MACE-MPA-0 (machine-learned potential) run on Co8NbTi3 (R3m) finished: enthalpy of formation = -0.3 eV per atom
LDA run on TiNbPb2O6 (I4mm) (remark: doubtful) finished: enthalpy of formation = -2.6 eV per atom
PET-OMat-S (machine-learned potential) run on MoVN2 (Pmm2) finished: enthalpy of formation = -0.9 eV per atom
PBE run on NbW3S4Se4 (P-6m2) (remark: doubtful: it includes the strain energy of another functional's geometry) finished: enthalpy of formation = -0.7 eV per atom
vdW-DF2 run on MgTe3 (P-421m) finished: enthalpy of formation = -0.3 eV per atom
r2SCAN+rVV10 run on Tl2Ga2Se3Te (P3m1) (remark: doubtful: it includes the strain energy of another functional's geometry) finished: enthalpy of formation = -0.3 eV per atom
SevenNet-0 (machine-learned potential) run on ZnMgO2 (P3m1), P3m1-ordered, unlike-pair fraction 25% finished: enthalpy of formation = -2.1 eV per atom
PBE run on HfTaAlC (P-3m1) finished: enthalpy of formation = -0.6 eV per atom
revPBE run on Ge3C (P-4m2) finished: enthalpy of formation = 0.5 eV per atom
PBEsol+D3(BJ) run on B1 BeO finished: enthalpy of formation = -2.5 eV per atom [experiment: BeO (P63mc): formation enthalpy = -599 kJ/mol (298 K)]
MACE-MPA-0 (machine-learned potential) run on OsMoSe2Te2 (P2/m) finished: enthalpy of formation = -0.1 eV per atom
PBEsol run on Hf2Ti2NbN5 (Cm) finished: enthalpy of formation = -1.8 eV per atom